DFT results

fragmentation of the adsorbed Ru(TMM)(CO)2 complex into surface-bound Ru(CO)2 and TMM species on the ruthenium (0001) surface, tmm: trimethylenemethane; RPBE//rev-vdW-DF2 (remark: the saddle has no imaginary mode on a rigid slab); activation energy from the adsorbed reactant: 0.90 eV
gaseous InMe2(NEtMe)⁺, doublet, cation of: (ethylmethylamido)dimethylindium; ωB97X-D3(BJ); In–C distance (center to ligand): 2.100 Å; distance between the indium and nitrogen atoms: 2.278 Å; C–In–C angle: 155 °; C–In–N angle: 102 °
amorphous InGaZnO4, In atom (bonded to 5 O at 2.09 to 2.22 Å), defect-free, quenched sample 5; r²SCAN with semicore states (remark: such values missed their lab check, which had only other elements; a learned potential made the glass); ¹¹⁵In quadrupolar coupling constant C_Q: 301 MHz
Nb [Im-3m], in tension along [100], other stresses relaxed; r2SCAN meta-GGA (remark: past the first instability in r2SCAN); strain perpendicular to both the pulling direction and [010] at 7.5% axial extension: -2.3 %; strain perpendicular to both the pulling direction and [010] at 10% axial extension: -3.0 %; strain perpendicular to both the pulling direction and [010] at 12.5% axial extension: -3.6 %; strain perpendicular to both the pulling direction and [010] at 15% axial extension: -4.3 %; strain perpendicular to both the pulling direction and [010] at 17.5% axial extension: -5.0 %; strain perpendicular to both the pulling direction and [010] at 18.8% axial extension: -5.5 %
B-doped layered hexagonal Al0.75Sc0.25N (8.33% of cation sites, layers held flat), -2% biaxial strain relative to the wurtzite phase's (0001) plane, one Al32Sc12B4N48 SQS cell; r²SCAN+rVV10 (remark: not checked against measurements); energy above the wurtzite film: 293.7 meV per formula unit
Sn(NMe2)4 adsorbed on α-quartz SiO2(0001) with 9.7 geminal silanols per nm², coverage 0.70 per nm², reacted: SnC8H26N4 (with H2 from the surface, on O); RPBE-D3//r²SCAN+rVV10 (remark: the same calculation in r2SCAN+rVV10 missed its lab check; other products may be lower); reactive chemisorption energy, gas-phase reference (negative = exothermic): -1.63 eV
m-HfO2 (001) slab in vacuum (P21/c, 6 cation layers), surface substitution 3 O → 2 N, coverage 1 per 26 Å² on each side; r²SCAN+rVV10 (remark: not checked against measurements); average bond distance in metal layer 1 counting inward from the surface (mean of top and bottom): 2.086 Å; average bond distance in metal layer 2 counting inward from the surface (mean of top and bottom): 2.122 Å; average bond distance in metal layer 3 counting inward from the surface (mean of top and bottom): 2.132 Å
3C-SiC (space group F-43m) doped with 3.0×10²¹ cm⁻³ B occupying 6.25% of the C sites, neutral dopants arranged periodically, fixed undoped r2SCAN cell, without spin-orbit interaction; HSE06 on r²SCAN geometries (remark: not checked against measurements); ratio of free-hole concentration to dopant concentration: 1; theoretical intrinsic band gap of the host material: 2.223 eV
a Si dangling bond (backed by two O and one Si) near the interface of SiO2 on Si(001) (model 2), 0.9 Å into the amorphous SiO2 from interface 1, total charge 0, reaction: Si• + H2O → Si-OH + H; r²SCAN + transition-state theory with a kT/h prefactor (remark: one path at one site in one model; the bonds that change differ from those named; not checked against measurements); zero-point-corrected log10 of the reverse reaction rate in s⁻¹ at 125 °C: 6.0; zero-point-corrected log10 of the reverse reaction rate in s⁻¹ at 400 °C: 9.1
As dangling bond (backed by one Al, one Ga and one In) with added OH near the interface of Al2O3 on As-terminated In0.5Ga0.5As(001), depth 0.8 Å in In0.5Ga0.5As from interface 2, between its lower As-terminated (001) face and Al2O3; TASK (remark: one site in one model; a lower structure may be missing; the passivant doesn't stay bonded at the defect; the defect moves or rebonds away from this site; the same calculation in HSE06 missed its lab check); thermodynamic charge-state transition energy (-1/-2) from the valence band top of In0.5Ga0.5As: 0.05 eV
reaction Ta((CH3)3CN)N* → TaN* + (CH3)3CN* on N-terminated ε-TaN(10-11); harmonic transition-state theory on r²SCAN+rVV10//rev-vdW-DF2 (remark: the same calculation in rev-vdW-DF2 missed its lab check on barriers; no saddle, and the path may rise further); base-10 logarithm of the forward reaction rate constant in s⁻¹ at 200 °C: -1.7; base-10 logarithm of the forward reaction rate constant in s⁻¹ at 300 °C: 0.7; base-10 logarithm of the forward reaction rate constant in s⁻¹ at 400 °C: 2.4; log10 of the reverse reaction rate per site in s⁻¹ at unit coverages and 300 °C: -1.0
clean (111) surface of Cu2O, surface O atom (bonded to 3 Cu, and to Hf of the adsorbate; 0.3 Å above the adsorbate-free surface's top heavy atom; one of 2 alike) beside the adsorbed product of the step HfCl4 → HfCl3* + Cl*, 0.81 nm⁻² coverage; r²SCAN on r²SCAN+rVV10 geometries (remark: another termination may be more stable; the surface is metastable, as it has a lower form; the product may have lower forms; less sure, as electrons probably drifted into a level that the hole pulls down); final-state Bader charge of O, including the core-hole charge: -0.75 e
interstitial O in non-crystalline In-Ga oxide of metal ratio In:Ga = 1:5, Fermi level at the conduction band edge, relative to ½O2; DD-PBE0 (remark: a learned potential made the glass; not checked against measurements, and a related check on crystals missed); standard deviation of the defect formation energy across sites (q = 0): 0.14 eV; standard deviation of the defect formation energy across sites (q = -2): 0.44 eV
cleavage of the Si–N bond in the silicon nitride model cluster Si(OH)3-NHSiH3 by aqueous OH⁻ in the presence of N(CH3)4⁺, with 3 extra water molecules treated explicitly, 1 mol L⁻¹ preassembled etchant, via an associative pathway; ωB97M-V/C-PCM//B3LYP-D4 (remark: this method missed its lab check; the change with temperature is unreliable; ωB97M-V's Si-N barriers are far below those from measured etch rates); log₁₀(k_TST/s⁻¹) per bond (80 °C, [preassociated etchant] = 1 M): 2.7
bare TiN(100) slab, reaction Ru(dmbd)(CO)3 → Ru(dmbd)(CO)2* + CO* (Ru(dmbd)(CO)3 = tricarbonyl(2,3-dimethylbutadiene)ruthenium) at a full inhibitor layer of acetic acid (bound by AcOH → C2H3O2* + ½ H2; 5.6 per nm²), A = 1.78 nm², P = 10 Pa; transition-state theory on r²SCAN+rVV10 (remark: not checked against measurements; from a constrained structure, not a true saddle; its electronic state is in doubt; the final products' energy is unknown; with estimated vibrations); log10 of the net turnover frequency in s⁻¹ at 150 °C, neglecting competing reactions: -37.0; log10 of the net turnover frequency in s⁻¹ at 250 °C, neglecting competing reactions: -30.5; log10 of the net turnover frequency in s⁻¹ at 350 °C, neglecting competing reactions: -26.0
amorphous In-Ga-Zn oxide (In:Ga:Zn = 2:3:1), O atom (bonded to 1 In and 2 Ga; 2.45 Å from the defect) at interstitial H (charge -1; as H on metal; nearest metals Ga at 1.6 Å, In at 2.2 Å, Ga at 3.0 Å, Zn at 3.0 Å and Ga at 3.3 Å); r2SCAN meta-GGA (remark: not checked against measurements; a learned potential made the glass; usually not the lowest form at this charge; includes a lasting rearrangement of the glass; without the cell's charged background, about 0.2 eV higher per unit of positive charge; with the core hole its sign may differ); initial-state O 1s core-level binding energy shift relative to the O average in the defect-free film: 0.20 eV; O 1s binding energy shift in the initial-state approximation, relative to the same atom without the defect: 0.03 eV